Computed values

## bcc wolfram
WC results
density of states N(E) averaged over approximately EF ± 0.4 eV: 0.501 states/eV per atom

## In3GaAl3P7 in Cm, neutral P vacancy (site 3 of 7), 42-atom cell, from the pure elements
SevenNet-0 (machine-learned potential) results
ΔEf: 3.1 eV

## tetragonal Zn4NiMg5 in P4/mmm, (110) surface, 4.5 Å thick
PET-OMat-S (machine-learned potential) results
remark: doubtful: the cells may differ in a second way, such as a distortion that only some of them made, so their differences needn't come from the stated change
γ_surf: 0.7 J m⁻²

## monoclinic Mo4W3HfN8 in Pm, O substituting for N (site 2 of 8), 1 out of 16
r2SCAN results
lattice constant a: 5.023 Å
unit-cell edge length b: 2.880 Å
lattice parameter c: 11.41 Å
mean dopant–neighbour distance over the 6 closest atoms: 2.280 Å
ΔV/V (per-atom volumes): 0.253 %

## tetragonal SnHfSc in P4/nmm, (100) surface, 12.5 Å thick
HSE06 results
electron work function: 3.8 eV

## tetragonal PtRh2LaB in P4/mmm, neutral Pt-site vacancy, cell size N_atoms = 30
PBEsol results
density of states N(E) averaged over approximately EF ± 0.4 eV: 0.236 states/eV per atom

## orthorhombic FeSr2O3 in Immm, (001) surface, 12.4 Å thick
HSE06 results
ionization potential (IP): 2.4 eV

## BaSr2Al2SnO9 in P-3m1
MACE-MPA-0 (machine-learned potential) results
atomic volume: 12 Å³ per atom